crystal, space group, system, functional, result
beta-trisilicon tetranitride, -, "O-O pair (O_N–O_i), charge 0, Cs symmetry", HSE06 at r²SCAN's lattice, mean distance from O to 2 Si neighbours (for the defect's O with the longer distance to its nearest Si) 1.646 Å; bond length O-Si (the shortest at the defect) 1.633 Å
diamond cubic Si, Fd-3m, "C on Si's site next to interstitial O, charge 0, Cs symmetry", PBEsol at r²SCAN's lattice, "mean distance from O to 2 Si neighbours (for the defect's O, 64-site cell, one k-point) 1.632 Å; mean distance from C to 4 Si neighbours (for the defect's C, 64-site cell, one k-point) 1.994 Å"
4H-carborundum, -, "O-O pair (O_C–O_C), 4H polytype, charge 0, C1 symmetry", r2SCAN, mean distance from O to 2 Si neighbours (for the defect's O with the shorter distance to its nearest Si) 1.689 Å; mean distance from O to 2 Si neighbours (for the defect's O with the longer distance to its nearest Si) 1.809 Å; net spin moment 0 μB
Si2N2O, Cmc21, "O on N's site next to a vacancy of Si, charge -3, C1 symmetry", r2SCAN, mean distance from O to 2 Si neighbours (for the defect's O) 1.604 Å; net spin moment 0 μB